Simulation summary

compound, space group, system, functional, remark, result
aqueous oxidation of the Si-Si bond of SiH-Si across the dimer of a nine-atom cage cut from Si(100) and capped with H (a cluster model of silicon) by HO2⁻, -, "stepwise oxidative pathway, 1 M etchant, 3 added explicit waters", PBE0-D3(BJ)/SMD//B3LYP-D4, this method missed its lab check, "Gibbs energy of the reactant complex relative to the separated reactants (25 °C) 22.9 kJ/mol; Gibbs energy of the first transition state relative to the separated reactants (Si-O forms, 25 °C) 35.4 kJ/mol; Gibbs energy of the intermediate relative to the separated reactants (with the bond whole, 25 °C) 21.3 kJ/mol; Gibbs energy of the second transition state relative to the separated reactants (Si-O forms, Si-Si breaks and O-O breaks, 25 °C) 37.9 kJ/mol; Gibbs energy of the product complex relative to the separated reactants (25 °C) -460.9 kJ/mol"
"F–Bi pair (neutral atoms, isolated)", -, "lowest-energy state found, with respect to the isolated atoms", scalar-relativistic MP2, not checked against measurements, interaction energy (0.8 Å apart) 236.4 eV
cubic VIr3, #221, -, GGA-PBEsol, not checked against measurements, ballistic conductance per area (across the (001) plane) 0.748 ×10¹⁵ S/m²; ballistic conductance per area (across the (110) plane) 0.724 ×10¹⁵ S/m²; ballistic conductance per area (across the (111) plane) 0.738 ×10¹⁵ S/m²; ballistic conductance per area (mean over all planes) 0.734 ×10¹⁵ S/m²
additional zinc atom in an a-C:H matrix with 36 atomic percent hydrogen, -, "net charge 0, mean of per-cell minimum-energy sites", r²SCAN, the glass is a bond-switching model, Bader charge of Zn 0.77 e; net spin moment 0 μB